DFT results

Task: estimate the r2SCAN result for an O atom (bonded to 3 In; 3.69 Å from the defect) at an O vacancy holding one H (charge -1; as H on metal; the missing O was bonded to 4 In; nearest metals In at 1.9 Å, In at 2.0 Å, In at 2.3 Å, In at 2.9 Å and Zn at 3.7 Å) in amorphous In-Zn-O with In:Zn = 5:1 (remark: not checked against measurements; a learned potential made the glass; it may ionize in a larger cell; metals trap two of the electrons, and in HSE06 such forms are almost never as stable as charge +1; without the cell's charged background, about 0.2 eV higher per unit of positive charge; with the core hole its sign may differ).
Answer: ΔEB(O 1s, initial state) with respect to the pristine-film O average -0.35 eV and initial-state O 1s core-level binding energy shift relative to the same atom in the defect-free structure -0.39 eV

Q: What does r2SCAN give for an O atom (bonded to 2 In and 2 Ga; 3.51 Å from the defect) at interstitial H (charge +1; as a hydroxyl; nearest metals Zn at 2.4 Å, In at 2.7 Å, In at 2.8 Å, Zn at 2.9 Å and Ga at 3.2 Å) in non-crystalline In–Ga–Zn oxide with [In]:[Ga]:[Zn] = 1:4:1 (remark: not checked against measurements; a learned potential made the glass; without the cell's charged background, about 0.2 eV higher per unit of positive charge; with the core hole its sign may differ)?
A: The ΔEB(O 1s, initial state) with respect to the pristine-film O average is -0.11 eV and the initial-state O 1s core-level binding energy shift relative to the same atom in the defect-free structure is 0.17 eV.

Task: estimate the r2SCAN result for an O atom (neighbours Zn at 1.98 Å (which has 4 O), In at 2.09 Å (5 O), In at 2.15 Å (5 O), In at 2.43 Å (5 O); 2.58 Å from the defect) at interstitial H (charge -1; as H on metal; nearest metals Zn at 1.8 Å, In at 1.8 Å, In at 2.7 Å, Zn at 3.3 Å and Zn at 3.3 Å) in non-crystalline In–Ga–Zn oxide with [In]:[Ga]:[Zn] = 3:2:1 (remark: not checked against measurements; a learned potential made the glass; usually not the lowest form at this charge; without the cell's charged background, about 0.2 eV higher per unit of positive charge; with the core hole its sign may differ).
Answer: ΔEB(O 1s, initial state) with respect to the pristine-film O average 0.02 eV and initial-state O 1s core-level binding energy shift relative to the same atom in the defect-free structure -0.56 eV

Q: What does r2SCAN give for an O atom (bonded to 1 In, 1 Ga and 1 Zn; 3.19 Å from the defect) at an O vacancy holding one H (charge -1; as H on metal; the missing O was bonded to 1 Ga and 3 Zn; nearest metals Zn at 1.5 Å, Ga at 1.7 Å, Zn at 2.0 Å, Zn at 2.3 Å and Ga at 3.5 Å) in amorphous In-Ga-Zn oxide (In:Ga:Zn = 1:3:6) (remark: not checked against measurements; a learned potential made the glass; metals trap two of the electrons, and in HSE06 such forms are almost never as stable as charge +1; without the cell's charged background, about 0.2 eV higher per unit of positive charge; with the core hole its sign may differ)?
A: The ΔEB(O 1s, initial state) with respect to the pristine-film O average is -0.73 eV and the initial-state O 1s core-level binding energy shift relative to the same atom in the defect-free structure is -0.41 eV.

Task: estimate the r2SCAN result for an O atom (bonded to 4 In; 2.88 Å from the defect) at interstitial H (charge -1; as H on metal; nearest metals Zn at 1.9 Å, In at 2.0 Å, Zn at 2.1 Å, Zn at 2.8 Å and In at 3.3 Å) in amorphous In-Zn-O with In:Zn = 2:1 (remark: not checked against measurements; a learned potential made the glass; usually not the lowest form at this charge; without the cell's charged background, about 0.2 eV higher per unit of positive charge; with the core hole its sign may differ).
Answer: ΔEB(O 1s, initial state) with respect to the pristine-film O average -0.17 eV and initial-state O 1s core-level binding energy shift relative to the same atom in the defect-free structure -0.11 eV

Task: estimate the r2SCAN result for an O atom (bonded to 2 In and 1 Zn; to 3 In and 1 Zn without the defect; 1.77 Å from the defect) at interstitial H (charge +1; as a hydroxyl; nearest metals Ga at 2.7 Å, In at 2.7 Å, In at 2.8 Å, In at 2.9 Å and In at 3.0 Å) in amorphous In-Ga-Zn oxide (In:Ga:Zn = 4:1:1) (remark: not checked against measurements; a learned potential made the glass; includes a lasting rearrangement of the glass; without the cell's charged background, about 0.2 eV higher per unit of positive charge; with the core hole its sign may differ).
Answer: ΔEB(O 1s, initial state) with respect to the pristine-film O average 0.14 eV and initial-state O 1s core-level binding energy shift relative to the same atom in the defect-free structure -0.48 eV

Q: What does r2SCAN give for an O atom (bonded to 3 Ga; 3.87 Å from the defect) at interstitial H (charge +1; as a hydroxyl; nearest metals Ga at 2.4 Å, Ga at 2.5 Å, In at 2.5 Å, Ga at 2.6 Å and In at 2.8 Å) in amorphous In-Ga-O with In:Ga = 1:2 (remark: not checked against measurements; a learned potential made the glass; without the cell's charged background, about 0.2 eV higher per unit of positive charge; with the core hole its sign may differ)?
A: The ΔEB(O 1s, initial state) with respect to the pristine-film O average is 0.42 eV and the initial-state O 1s core-level binding energy shift relative to the same atom in the defect-free structure is 0.25 eV.

Q: What does r2SCAN give for an O atom (bonded to 1 In and 3 Ga; 3.59 Å from the defect) at an O vacancy (charge +2; the missing O was bonded to 2 In and 2 Ga; nearest metals Ga at 1.7 Å, Ga at 2.2 Å, In at 2.5 Å, In at 2.9 Å and Ga at 3.1 Å) in amorphous In-Ga oxide (In:Ga = 1:5) (remark: not checked against measurements; a learned potential made the glass; includes a lasting rearrangement of the glass; without the cell's charged background, about 0.2 eV higher per unit of positive charge; with the core hole its sign may differ)?
A: The ΔEB(O 1s, initial state) with respect to the pristine-film O average is 0.64 eV and the initial-state O 1s core-level binding energy shift relative to the same atom in the defect-free structure is -0.16 eV.